## ZrRuCoGa (P-42m)
r2SCAN results
remark: doubtful
density of states within about 0.4 eV of the Fermi level: 0.332 states/eV per atom
spin polarisation near the Fermi level: 3.42 %
largest spin moment on one atom: 0.973 μB

## Nb7Co6 (R-3m), +1.5% [11-20] uniaxial strain, lateral dimensions fixed
PBEsol results
density of states within about 0.4 eV of the Fermi level: 1.089 states/eV per atom
energy relative to the unstrained cell: 3.149 meV/atom
uniaxial stress, positive in tension: 5.601 GPa

## ordered TiTa0.5Nb0.5NiAl5 (I4/mmm)
r2SCAN results
density of states within about 0.4 eV of the Fermi level: 0.635 states/eV per atom
spin polarisation near the Fermi level: 6.17 %
largest spin moment on one atom: 0.606 μB

## CrCo (Pm-3m)
r2SCAN results
density of states within about 0.4 eV of the Fermi level: 1.125 states/eV per atom
spin polarisation near the Fermi level: -23.28 %
largest spin moment on one atom: 2.718 μB

## HfTaSe3Te (Pm)
r2SCAN results
density of states within about 0.4 eV of the Fermi level: 0.420 states/eV per atom

## ScMn2Al5 (I4/mmm), -0.8% biaxial strain in the (001) plane
PBEsol results
density of states within about 0.4 eV of the Fermi level: 0.427 states/eV per atom
largest spin moment on one atom: 2.192 μB
energy relative to the unstrained cell: 1.611 meV/atom
mean in-plane stress, positive in tension: -2.176 GPa

## C20H20F6O4PS12 (P-1), at 1.5 GPa
rVV10 results
density of states within about 0.4 eV of the Fermi level: 0.063 states/eV per atom

## TiNbMo14 (Cmmm)
LDA results
density of states within about 0.4 eV of the Fermi level: 0.603 states/eV per atom

## Ti3MoAl2 (Cmmm), ε_biax = +3% in the (100) plane, all other strains zero
PBEsol results
density of states within about 0.4 eV of the Fermi level: 0.666 states/eV per atom
energy relative to the unstrained cell: 26.11 meV/atom
mean in-plane stress, positive in tension: 8.711 GPa

## Zr6IrBiSb (P-62c)
PBEsol results
density of states within about 0.4 eV of the Fermi level: 0.812 states/eV per atom
energy relative to the P-6 order: 3.604 meV/atom

## Zr5CrN6 (C2/m)
HSE06 results
remark: not the ground state
density of states within about 0.4 eV of the Fermi level: 0.218 states/eV per atom
spin polarisation near the Fermi level: -5.70 %
largest spin moment on one atom: 2.568 μB

## La2Fe4RhB4 (Fmmm)
mBEEF results
density of states within about 0.4 eV of the Fermi level: 0.439 states/eV per atom
spin polarisation near the Fermi level: -26.29 %
largest spin moment on one atom: 1.600 μB

## MnRh2Cd4 (P4/mmm), lattice fixed to that of MnRh2Ga4
PBEsol results
density of states within about 0.4 eV of the Fermi level: 0.527 states/eV per atom
shear modulus (Hill average): 55.11 GPa
Young's modulus (Hill average): 155.9 GPa
elastic constant C11: 432.1 GPa
elastic constant C12: 184.1 GPa
elastic constant C13: 292.1 GPa

## Fe2Rh3Ge (P-3m1)
MS2 results
density of states within about 0.4 eV of the Fermi level: 0.758 states/eV per atom
spin polarisation near the Fermi level: -53.79 %
largest spin moment on one atom: 3.145 μB

## IrMn (P4/mmm), ε_biax = +1.5% in the (001) plane, all other strains zero
PBEsol+SOC results
density of states within about 0.4 eV of the Fermi level: 1.020 states/eV per atom
largest spin moment on one atom: 2.262 μB
largest orbital moment on one atom, in size: 0.073 μB

## ordered Sn1.5Ge2.5Pb3 (Cm)
SG4 results
density of states within about 0.4 eV of the Fermi level: 0.189 states/eV per atom

## TiTaO4 (P2/c)
AM05 results
density of states within about 0.4 eV of the Fermi level: 0.433 states/eV per atom
spin polarisation near the Fermi level: 65.65 %
largest spin moment on one atom: 0.803 μB

## NbMoSe4 (P-3m1)
LDA results
density of states within about 0.4 eV of the Fermi level: 0.402 states/eV per atom

## ZrIr2SiGe (I4mm), -1.5% uniaxial strain parallel to [001]
r2SCAN results
density of states within about 0.4 eV of the Fermi level: 0.340 states/eV per atom
energy relative to the unstrained cell: 3.336 meV/atom
uniaxial stress, positive in tension: -4.411 GPa

## ordered Sn0.5Si3Ge2.5C (R3m), P = 3 GPa
PBEsol results
density of states within about 0.4 eV of the Fermi level: 0.095 states/eV per atom

## ordered PtSe1.75Te0.25 (P3m1)
HSE06+D3(BJ) results
density of states within about 0.4 eV of the Fermi level: 0.210 states/eV per atom

## LiMnSbO (Pmma)
r2SCAN results
density of states within about 0.4 eV of the Fermi level: 0.196 states/eV per atom
largest spin moment on one atom: 3.298 μB

## Pd3Mg7 (Im-3m), lattice fixed to that of Pd3In7
AM05 results
remark: doubtful
density of states within about 0.4 eV of the Fermi level: 0.388 states/eV per atom

## AuIn2 (Pnma), -2% (010) biaxial strain
SOGGA11 results
density of states within about 0.4 eV of the Fermi level: 0.378 states/eV per atom